{"compound": "polar Pca2₁ phase of ZrO2 with 3.12 cat.% Ca and 6.25 cat.% Ta", "system": "stress-free, one quasi-random Zr29Ta2CaO64 cell", "method": "r²SCAN+rVV10", "mean static dielectric constant at fixed strain": 25.3, "long-axis (a) static dielectric constant, strain-clamped": 21.8, "ε_b at fixed strain (static)": 27.5, "static dielectric constant along the polar c axis at fixed strain": 26.6}
{"compound": "rock salt AlN with B on 8.33% of the cation sites", "system": "stress-free, one quasi-random Al44B4N48 cell", "method": "DFT-PBEsol", "remark": "the same calculation in r2SCAN+rVV10 missed its lab check", "energy referenced to the wurtzite polymorph [meV per formula unit]": 310.9}
{"compound": "NH2/NH-terminated amorphous Si3N4 (4.3 NH2/nm², 4.3 NH/nm²)", "system": "RuO4 adsorbed on a full inhibitor layer of butanal (bound by butanal → C4H8O*; 0.9 per nm²), 1.16 nm² cell", "method": "r²SCAN+rVV10", "remark": "not checked against measurements; one patch of a glass that a learned potential made; the slab has a lower form", "adsorption energy for molecular (undissociated) adsorption, negative if favorable [eV]": -0.80}
{"compound": "methylated amorphous SiO2 (a model of SiOCH), with 2.8 Si-CH3 and 1.4 OH per nm²", "system": "reaction O-H* + PCl3 → O-PCl2* + HCl, 1.45 nm² cell", "method": "r²SCAN+rVV10", "remark": "this method missed its lab check on barriers; one patch of a glass that a learned potential made; the slab may have a lower form", "activation energy E_a referenced to the adsorbed state [eV]": 1.41, "ΔE‡ relative to the separated reactants [eV]": 0.90}
{"compound": "chlorine–ruthenium neutral-atom pair in isolation", "system": "lowest electronic state found, head-on collision, by centre-of-mass energy", "method": "scalar-relativistic MP2", "remark": "not checked against measurements", "classical turning point at 1000 eV [Å]": 0.554, "classical turning point at 3000 eV [Å]": 0.3792}
{"compound": "CHF3 on hydroxylated h-La2O3(0001) (10.0 OH/nm²)", "system": "coverage 0.83 per nm², intact", "method": "RPBE-D3//r²SCAN+rVV10", "remark": "not checked against measurements; one of several forms of this termination; the surface is metastable, as it has a lower form", "energy of adsorption, negative when adsorption is favorable [eV]": -0.32}
{"compound": "bare Ru(0001) surface", "system": "trimethylaluminium adsorbed on a full inhibitor layer of (dimethylamino)trimethylsilane (bound by SiMe3(NMe2) → SiC5H14N* + ½ H2; 1.9 per nm²), less one molecule per cell,, 1.57 nm² cell, gas at 10 Pa", "method": "transition-state theory on r²SCAN+rVV10", "remark": "not checked against measurements; with estimated vibrations", "log10 of the equilibrium fractional coverage by the intact molecule at 250 °C, ignoring reactions": 0.0}
{"compound": "the aqueous equilibrium [Cd(H2O)7]²⁺ + CH2N5⁻ ⇌ [Cd(CH2N5)(H2O)5]⁺ + 2 H2O", "system": "ligand, in any protonation state: 5-aminotetrazolate", "method": "PBE0-D3(BJ)/SMD//B3LYP-D4 with 12 explicit outer waters", "remark": "the same calculation in ωB97M-V/SMD missed its lab check; the method's mean absolute error on like measurements is 2.2 log units", "log10 of the association constant at 25 °C": 7.0}
{"compound": "the reaction Al(CH3)2* + RhCl(CO)2* → Al(CH3)2Cl* + Rh(CO)2* on Rh(111)", "method": "rev-vdW-DF2", "remark": "this method puts whole depositions too far uphill", "surface reaction energy ΔE, each adsorbate in its own cell [eV]": 0.04}
{"compound": "SiCH3 adsorbed on Mo(110) precovered with 12.5 C per nm²", "system": "1.12 nm² cell", "method": "rev-vdW-DF2", "remark": "the surface itself rearranges; the layer rearranges into a lower form than its reference; the layer has a lower arrangement that the search missed; may include a further rebuilding of the surface", "Bader charge on the adsorbate (net) [e]": -0.43, "work-function difference between the surface with and without the adsorbate [eV]": -0.21, "harmonic ν_max of the adsorbate [cm^-1]": 3037}
{"compound": "the gas-phase dissociative ionization e⁻ + HfOCl → HfCl + O⁺ + 2 e⁻", "method": "CCSD(T)//ωB97X-D3(BJ)", "remark": "not checked against measurements", "reaction threshold energy from thermochemistry at 0 K [eV]": 20.95}
{"compound": "monolayer ZrSe2 on monolayer GaSe (parallel, AbbA BcA stacking)", "system": "sites lettered from the bottom, anions in capitals, strained to a common lattice", "method": "HSE06-D3(BJ) on r²SCAN+rVV10 geometries", "remark": "not checked against measurements", "potential step (top vacuum minus bottom vacuum) [mV]": -52.2}
{"compound": "monoclinic hafnia", "space_group": "P21/c", "system": "N substituting for O, on the O site with 4 Hf neighbours at a mean 2.20 Å, net spin 1 μB at charge 0 and 0 μB at charge -1, in a metastable form at charge 0", "method": "DD-r²SCAN", "remark": "one charge is never the lowest (negative U); the host also self-traps holes; such barriers missed their lab check, and real ones can be far lower", "classical barrier for hole capture at charge state -1 (configuration-coordinate diagram) [eV]": 0.19, "activation barrier for capture of a hole at charge -1, Marcus model [eV]": 0.10}
{"compound": "gas-phase dissociation GeHMe2 → GeHMe + CH3", "method": "r²SCAN-D4//ωB97X-D3(BJ)", "remark": "not checked against measurements", "bond dissociation energy (BDE) at 0 K [eV]": 2.13}
{"compound": "amorphous indium gallium zinc oxide with an atomic ratio of In:Ga:Zn = 2:1:3", "system": "Zn atom (neighbours O at 1.92, 1.93, 1.97 and 1.97 Å; nearest metal Ga at 2.93 Å; 4.37 Å from the defect) at an O vacancy holding one H (charge 0; as H on metal; the missing O was bonded to 2 In, 1 Ga and 1 Zn; nearest metals Zn at 2.1 Å, In at 2.2 Å, In at 2.2 Å, Ga at 2.2 Å and Zn at 3.4 Å)", "method": "LAK on r²SCAN geometries", "remark": "a learned potential made the glass; this form is never the stable one in HSE06", "N_s↑ − N_s↓ in the atom's PAW sphere [electrons]": -0.003, "p spin population ρ_p inside the atom's PAW sphere [electrons]": -0.003, "d-orbital spin population in the atom's PAW sphere [electrons]": 0.003}
{"compound": "tin–hafnium neutral-atom pair in isolation", "system": "lowest electronic state found, head-on collision, by centre-of-mass energy", "method": "scalar-relativistic Hartree-Fock", "remark": "not checked against measurements; lacks spin-orbit coupling, which matters here", "classical turning point at 1 eV [Å]": 2.259, "classical turning point at 3 eV [Å]": 2.139, "classical turning point at 10 eV [Å]": 1.852, "classical turning point at 30 eV [Å]": 1.561, "classical turning point at 100 eV [Å]": 1.249}
{"compound": "gas-phase dissociative electron attachment e⁻ + SiEtF3 → SiEtF2 + F⁻", "method": "B2GP-PLYP-D3(BJ)//ωB97X-D3(BJ)", "remark": "not checked against measurements", "reaction threshold energy from thermochemistry at 0 K [eV]": 3.62}
{"compound": "gaseous SrO", "system": "name: strontium monoxide", "method": "ωB97X-D3(BJ)", "charge on the Sr atom from Hirshfeld population analysis (HPA) [e]": 0.80, "charge on the O atom from Hirshfeld population analysis (HPA) [e]": -0.80}
{"compound": "gaseous SiCl3(OiPr)", "method": "PBE0-D3(BJ)", "dipole moment [D]": 2.27, "energy of the highest occupied molecular orbital [eV]": -8.84, "calculated E_LUMO − E_HOMO [eV]": 8.41, "zero-point correction [kJ/mol]": 275.1, "standard molar entropy at 298 K [J/(mol K)]": 432, "strongest infrared absorption peak, harmonic wavenumber [cm^-1]": 1088}
{"compound": "P42/nmc-phase ZrO2 whose cation sites are 3.12% Zn and whose O sites are 1.56% vacant, the vacancies compensating the dopant", "system": "clamped to the polar phase's (111) plane at 0% biaxial strain, in its own lowest orientation, one quasi-random Zr31ZnO63 cell", "method": "r²SCAN+rVV10", "remark": "not checked against measurements", "smallest pseudocubic lattice constant [Å]": 5.084, "intermediate pseudocubic lattice constant [Å]": 5.086, "longest pseudocubic lattice constant [Å]": 5.202}
{"compound": "Ce-doped polar orthorhombic Hf0.5Zr0.5O2 (Pca2₁) with Ce on 6.25% of cation sites", "system": "(111) film at +1% biaxial strain, one quasi-random Hf15Zr15Ce2O64 cell, uniform polarization reversal with oxygen crossing the cation planes, through Pbcm", "method": "r²SCAN+rVV10", "transition-state volume per cation [Å^3]": 33.77, "calculated electronic band gap (at the transition state) [eV]": 2.34}
{"compound": "clean AlN(0001)-2×2 with Al adatoms", "system": "reaction NH3(g) → NH2* + H* (dissociative adsorption; NH2 goes to the Al rest atom and H to the Al adatom) at an adatom and the nearest rest atom (bare Al and bare Al), 1.00 nm² cell", "method": "r²SCAN+rVV10", "remark": "this method missed its lab check on barriers", "forward barrier from the adsorbed state [eV]": 0.92, "saddle-point energy relative to the reactant asymptote [eV]": -1.21, "reverse barrier [eV]": 0.90}
{"compound": "ZrO2 in the polar orthorhombic Pca2_1 structure with V replacing 12.5% of the cations and 3.12% of the cation sites left empty for charge compensation", "system": "stress-free, one quasi-random Zr27V4O64 cell", "method": "HSE06 on r²SCAN+rVV10 geometries", "remark": "not checked against measurements", "calculated electronic band gap (counting any defect levels) [eV]": 3.57}
{"compound": "zircon-type hafnium orthosilicate", "system": "N substituting for O, charge -1, Cs symmetry, local vibrational mode: the highest of 2, mainly a stretch of Si-N", "method": "DFT-r2SCAN", "remark": "may lie within the host's longitudinal optical band", "fraction of the mode's kinetic energy localized on the defect's N atom": 0.51, "fractional contribution to the mode kinetic energy from a Si neighbour 1.65 Å away from the N of the defect": 0.15, "angle between the c axis and the displacement of the defect N atom [deg]": 56}